DFT results

Pd2S3 [Pmmn]
functional: rev-vdW-DF2
density: 4.95 g/cm³
energy above competing phases: 108 meV/atom

CoAl5 [I4/mcm]
functional: DFT (r2SCAN)
density: 3.51 g/cm³
energy above competing phases: 30 meV/atom
cohesive energy: 4.01 eV/atom
states at Fermi level: 0.25 per eV per atom

Co3Ni13 [Amm2]
functional: DFT (r2SCAN)
density: 9.24 g/cm³
energy above competing phases: 38 meV/atom
cohesive energy: 4.64 eV/atom
states at Fermi level: 1.31 per eV per atom

Na5GaF8 [Cmmm]
functional: DFT (r2SCAN)
density: 2.88 g/cm³
energy above competing phases: 38 meV/atom
cohesive energy: 4.06 eV/atom

Li2BeSiS4 [I-4]
functional: DFT (r2SCAN)
density: 2.09 g/cm³
energy above competing phases: -12 meV/atom
cohesive energy: 4.15 eV/atom

ScMnPt2 [P4/mmm]
functional: DFT (r2SCAN)
density: 12.77 g/cm³
energy above competing phases: -8 meV/atom
cohesive energy: 5.70 eV/atom
states at Fermi level: 0.30 per eV per atom

Tb2Rh3Ga5 [Ibam]
functional: DFT (r2SCAN)
density: 9.17 g/cm³
energy above competing phases: -33 meV/atom
states at Fermi level: 0.38 per eV per atom

Ba4Ga3Si [Pmm2], no spin
functional: DFT (r2SCAN)
density: 4.71 g/cm³
cohesive energy: 3.13 eV/atom
states at Fermi level: 1.043 per eV per atom

crednerite CuMnO2
functional: r²SCAN+U
density: 5.39 g/cm³
energy above competing phases: -27 meV/atom
experiment: density 5.3 g/cm³ (crednerite)

In3AsP2 [Cc]
functional: r²SCAN+rVV10
density: 5.06 g/cm³
energy above competing phases: 2 meV/atom
cohesive energy: 3.37 eV/atom

HoAl [Cmcm]
functional: DFT (r2SCAN)
density: 6.65 g/cm³
states at Fermi level: 0.588 per eV per atom
experiment: HoAl (Pbcm): density 6.892 g/cm³ (X-ray density)

InBi [P4/nmm]
functional: DFT (r2SCAN)
density: 8.50 g/cm³
energy above competing phases: 59 meV/atom
cohesive energy: 2.37 eV/atom
states at Fermi level: 0.25 per eV per atom

AlF3 [Pm-3m]
functional: DFT (r2SCAN)
density: 3.00 g/cm³
energy above competing phases: 10 meV/atom
cohesive energy: 5.42 eV/atom
experiment: AlF3 (R-3c): density 3.18 g/cm³, cohesive energy 5.35 eV per atom (heats of formation)

CoC6H2O4N2·4H2O [P-1]
functional: r²SCAN+rVV10
density: 2.04 g/cm³
energy above competing phases: 126 meV/atom
cohesive energy: 4.73 eV/atom

La4BiTe3 [I4/mmm]
functional: DFT (r2SCAN)
density: 6.82 g/cm³
energy above competing phases: 0 meV/atom
cohesive energy: 4.82 eV/atom
states at Fermi level: 0.59 per eV per atom

SrGa2Ge2O8 [P2_1/c]
functional: r²SCAN+rVV10
density: 4.40 g/cm³
energy above competing phases: 12 meV/atom
cohesive energy: 5.24 eV/atom